DFT results

Task: estimate the rev-vdW-DF2 result for orthorhombic GaAlN2 (gallium aluminum nitride) (Pna2_1, orthorhombic).
Answer: calculated density 4.67 g/cc and E_hull (compound itself excluded from the hull) 3 meV per atom

Task: estimate the DFT (r2SCAN) result for the (310) face of tetragonal Nb3P (niobium phosphide) (I-4, tetragonal).
Answer: γ_surf 2.29 J/m²

Q: What does DFT (r2SCAN) give for the (10-1) surface of SrCa(O2)2 (C2)?
A: The valence band maximum below the vacuum level is 4.72 eV.

Q: What does DFT (r2SCAN) give for YIrSi (Pnma)?
A: The minimum over directions of the r2SCAN phonon-limited resistivity ρ at 300 K is 40.88 micro-ohm cm, the resistivity ratio of the least conductive to the most conductive direction at the r2SCAN level is 2.28, the r2SCAN electron-phonon resistivity at 77 K in the Ziman approximation is 8.79 micro-ohm cm, the r2SCAN relative temperature coefficient of the electron-phonon resistivity, d(ln ρ)/dT, at 300 K is 0.369 % per K, the Drude momentum relaxation time at T = 300 K calculated with r²SCAN is 12.6 fs and the plasma energy ħω_p (r2SCAN) is 2.65 eV.

Task: estimate the derived from AMSET without the carriers' screening of phonons (r²SCAN's bands fitted to HSE06's, with spin-orbit coupling), and from the phonons' Boltzmann equation (r²SCAN+rVV10) result for monoclinic SiTe2 (C2/c, monoclinic).
Answer: ZT_max (p-type, T = 600 K, κph scaled from 300 K) 0.552

Task: estimate the r²SCAN+rVV10 result for the (12-31) face of hexagonal Bi3OTe3 (P6_3/m, hexagonal).
Answer: γ_surf 0.40 J/m²

Q: What does DFT (r2SCAN) give for monticellite (MgCaSiO4)?
A: The compression modulus is 111 GPa.
In the lab, it shows a bulk modulus of 113 GPa (monticellite, single crystal, pressure derivative assumed 4, static compression XRD).

Task: estimate the DFT (r2SCAN) result for monoclinic Y2NiMnO6 (yttrium nickel manganese oxide) (P2_1/c, monoclinic).
Answer: volume 10.8 Å³/atom